DFT results

With r²SCAN, we obtain for Si-site Sc at the Si-core 90° partial (Shockley type, basal plane) in SiC (space group P6₃mc, No. 186) (4H polytype, Burgers vector 1/3⟨1-100⟩, line along ⟨11-20⟩, glide plane (0001), core structure: glide set, with the single-period reconstruction, one defect per 12.3 Å of line) a shortest bond length of Sc at the dislocation core in the 0 charge state of 2.09 angstrom, a Löwdin Q(Sc), core site, charge state 0 of 0.95 e, a local magnetic moment of Sc at the dislocation core, charge state 0 (Hirshfeld partitioning) of 0.07 μB, a separation between the most favourable binding site and the centre of the dislocation core in charge state 0 of 0.9 angstrom and a Voronoi excess volume, before segregation, of its most favourable core site at charge 0 of 10.5 %.